Calculated properties

Within r²SCAN, Fe3Al8 [C2/c] is found to have a rigidity modulus of 93 GPa and an elastic modulus of 220 GPa. Within r2SCAN+rVV10, Cu2ZnGeTe2S2 [C2] is found to have a rigidity modulus of 31 GPa and an elastic modulus of 81 GPa. Within r²SCAN, Ca2ZnGa3 [Cm] is found to have a rigidity modulus of 42 GPa and an elastic modulus of 102 GPa. Within r2SCAN+U+rVV10, SrMn5Br12 [C2/m] is found to have a rigidity modulus of 11 GPa and an elastic modulus of 27 GPa. Within r²SCAN, Fe6CoSi [P4/mmm] is found to have a rigidity modulus of 86 GPa and an elastic modulus of 224 GPa. Within r2SCAN+U, MgNi4O8 [Imm2] is found to have a rigidity modulus of 59 GPa and an elastic modulus of 157 GPa. LiFeGe2O6 [C2/c] was studied in r2SCAN+U, where its rigidity modulus equals 52 GPa and its elastic modulus equals 132 GPa. Within r²SCAN, TiVO3 [R-3] is found to have a rigidity modulus of 90 GPa and an elastic modulus of 236 GPa.